{"formula": "a single Ag adatom on Cu(111)", "xc": "transition-state theory on RPBE with r²SCAN+rVV10's prefactor", "remark": "the same calculation in r2SCAN+rVV10 missed its lab check on barriers; only a scale, as the barrier is under 3 kT", "rate per path of hopping in the easiest direction (25 °C) [s⁻¹]": 2.9e+11, "rate per path of hopping in the easiest direction (100 °C) [s⁻¹]": 3.9e+11, "rate per path of hopping in the easiest direction (250 °C) [s⁻¹]": 5.4e+11, "rate per path of hopping in the easiest direction (400 °C) [s⁻¹]": 6.5e+11}